Computed values

GaAlIn2PAs3 in Pmm2 / r2SCANh / mean atomic volume: 24.7 Å³ per atom
Li3SbS4 in P-43m, (001) plane strained biaxially by -0.5% / PBEsol / mean atomic volume: 21.1 Å³ per atom